r2SCAN+rVV10 run on SrLa2Se4 (I-42d), at a temperature of 300 K finished: κph = 1.8 W/m·K, isotopically pure lattice thermal conductivity = 1.8 W/m·K, κph with boundary scattering for 100 nm grains = 1.5 W/m·K, lattice component of thermal diffusivity = 1.2 mm²/s, CV = 1.48 MJ/(m³ K), heat-capacity-weighted phonon–phonon linewidth in per cent of frequency = 1.3
r2SCAN run on Sr2LaTaN4 (Pmn21), at 300 K finished: a-axis phonon thermal conductivity κph = 7.3 W/m·K, b-direction phonon thermal conductivity kph = 5.0 W/m·K, κL along c = 9.2 W/m·K
r2SCAN run on Mg4SnSi (R-3m), at a temperature of 600 K finished: a-axis phonon thermal conductivity κph = 2.8 W/m·K, b-direction phonon thermal conductivity kph = 2.8 W/m·K, κL along c = 2.2 W/m·K
r2SCAN run on strontium metatantalate (C2/m), at a temperature of 300 K finished: κph = 7.2 W/m·K, isotopically pure lattice thermal conductivity = 7.2 W/m·K, κph with boundary scattering for 100 nm grains = 4.6 W/m·K, lattice component of thermal diffusivity = 3.4 mm²/s, CV = 2.15 MJ/(m³ K), heat-capacity-weighted phonon–phonon linewidth in per cent of frequency = 1.8
r2SCAN run on Sr2SnO(PO4)2 (C2/c), at a temperature of 600 K finished: a-axis phonon thermal conductivity κph = 1.4 W/m·K, b-direction phonon thermal conductivity kph = 1.1 W/m·K, κL along c = 1.2 W/m·K
r2SCAN run on TbAsSe (Pnma), at a temperature of 600 K (remark: metallic, and in good metals electrons carry most of the heat; the lattice part leaves out scattering by electrons, so may be too high) finished: a-axis phonon thermal conductivity κph = 1.5 W/m·K, b-direction phonon thermal conductivity kph = 3.7 W/m·K, κL along c = 3.2 W/m·K
r2SCAN run on Sr2LaNbN4 (Pmn2_1), at a temperature of 300 K finished: κph = 7.0 W/m·K, isotopically pure lattice thermal conductivity = 7.0 W/m·K, κph with boundary scattering for 100 nm grains = 4.3 W/m·K, lattice component of thermal diffusivity = 4.0 mm²/s, CV = 1.73 MJ/(m³ K), heat-capacity-weighted phonon–phonon linewidth in per cent of frequency = 1.9
r2SCAN+rVV10 run on hexagonal boron nitride, at a temperature of 300 K finished: κph = 240 W/m·K, isotopically pure lattice thermal conductivity = 290 W/m·K, κph with boundary scattering for 100 nm grains = 110 W/m·K, lattice component of thermal diffusivity = 130 mm²/s, CV = 1.82 MJ/(m³ K), heat-capacity-weighted phonon–phonon linewidth in per cent of frequency = 0.43 [lab value: thermal conductivity 25.12 W/(m K) (hexagonal, 293 K)]
r2SCAN+U run on NASICON-type MnTi4(PO4)6, at a temperature of 300 K finished: a-axis phonon thermal conductivity κph = 2.0 W/m·K, b-direction phonon thermal conductivity kph = 2.0 W/m·K, κL along c = 1.5 W/m·K
r2SCAN+U run on TiGeMoO6 (P-31c), at a temperature of 600 K finished: a-axis phonon thermal conductivity κph = 4.5 W/m·K, b-direction phonon thermal conductivity kph = 4.5 W/m·K, κL along c = 4.8 W/m·K
r2SCAN run on zircon-type dysprosium vanadate, at a temperature of 300 K finished: κph = 8.3 W/m·K, isotopically pure lattice thermal conductivity = 8.4 W/m·K, κph with boundary scattering for 100 nm grains = 5.6 W/m·K, lattice component of thermal diffusivity = 3.6 mm²/s, CV = 2.32 MJ/(m³ K), heat-capacity-weighted phonon–phonon linewidth in per cent of frequency = 2.1
r2SCAN+U run on Sr2BiNiO6 (I4/m), at 300 K finished: κph = 2.2 W/m·K, isotopically pure lattice thermal conductivity = 2.2 W/m·K, κph with boundary scattering for 100 nm grains = 1.9 W/m·K, lattice component of thermal diffusivity = 0.83 mm²/s, CV = 2.69 MJ/(m³ K), heat-capacity-weighted phonon–phonon linewidth in per cent of frequency = 5.3
r2SCAN run on Ba2Mn2OSe2F2 (I4/mmm), at a temperature of 300 K finished: a-axis phonon thermal conductivity κph = 2.7 W/m·K, b-direction phonon thermal conductivity kph = 2.7 W/m·K, κL along c = 1.5 W/m·K
r2SCAN run on HgZnS2 (I-42d), at a temperature of 300 K finished: a-axis phonon thermal conductivity κph = 1.2 W/m·K, b-direction phonon thermal conductivity kph = 1.2 W/m·K, κL along c = 1.3 W/m·K
r2SCAN+rVV10 run on La3AgSnSe7 (P6_3), at a temperature of 300 K finished: a-axis phonon thermal conductivity κph = 1.0 W/m·K, b-direction phonon thermal conductivity kph = 1.0 W/m·K, κL along c = 1.5 W/m·K
r2SCAN+rVV10 run on actinium chloride (P6_3/m), at a temperature of 300 K finished: a-axis phonon thermal conductivity κph = 2.1 W/m·K, b-direction phonon thermal conductivity kph = 2.1 W/m·K, κL along c = 3.9 W/m·K
r2SCAN run on antifluorite magnesium stannide (Fm-3m), at a temperature of 300 K finished: κph = 8.1 W/m·K, isotopically pure lattice thermal conductivity = 8.6 W/m·K, κph with boundary scattering for 100 nm grains = 5.2 W/m·K, lattice component of thermal diffusivity = 5.4 mm²/s, CV = 1.52 MJ/(m³ K), heat-capacity-weighted phonon–phonon linewidth in per cent of frequency = 1.2 [lab value: thermal conductivity 9.2 W/(m K) (antifluorite, 300 K)]
r2SCAN+U run on NiGaAlO4 (Imma), at a temperature of 600 K finished: a-axis phonon thermal conductivity κph = 16 W/m·K, b-direction phonon thermal conductivity kph = 17 W/m·K, κL along c = 17 W/m·K
r2SCAN run on Ca2AlSbO6 (P2_1/c), at a temperature of 300 K finished: a-axis phonon thermal conductivity κph = 7.8 W/m·K, b-direction phonon thermal conductivity kph = 7.5 W/m·K, κL along c = 8.0 W/m·K
r2SCAN run on CuRhAsO6 (P-31c), at 600 K finished: a-axis phonon thermal conductivity κph = 4.5 W/m·K, b-direction phonon thermal conductivity kph = 4.5 W/m·K, κL along c = 2.8 W/m·K
r2SCAN run on CuCo4GaSe8 (F-43m), at a temperature of 600 K finished: κph = 5.5 W/m·K, isotopically pure lattice thermal conductivity = 5.5 W/m·K, κph with boundary scattering for 100 nm grains = 3.5 W/m·K, lattice component of thermal diffusivity = 2.5 mm²/s, CV = 2.22 MJ/(m³ K), heat-capacity-weighted phonon–phonon linewidth in per cent of frequency = 1.5
r2SCAN run on Mn2GeS4 (Pnma), at a temperature of 600 K finished: a-axis phonon thermal conductivity κph = 0.93 W/m·K, b-direction phonon thermal conductivity kph = 1.3 W/m·K, κL along c = 1.7 W/m·K
r2SCAN run on LaAuSn (F-43m), at a temperature of 600 K finished: κph = 1.1 W/m·K, isotopically pure lattice thermal conductivity = 1.1 W/m·K, κph with boundary scattering for 100 nm grains = 0.75 W/m·K, lattice component of thermal diffusivity = 0.76 mm²/s, CV = 1.46 MJ/(m³ K), heat-capacity-weighted phonon–phonon linewidth in per cent of frequency = 5.4
r2SCAN+rVV10 run on Cu2Al2Te3S (C2), at a temperature of 300 K finished: κph = 7.8 W/m·K, isotopically pure lattice thermal conductivity = 7.9 W/m·K, κph with boundary scattering for 100 nm grains = 3.2 W/m·K, lattice component of thermal diffusivity = 5.0 mm²/s, CV = 1.56 MJ/(m³ K), heat-capacity-weighted phonon–phonon linewidth in per cent of frequency = 1.7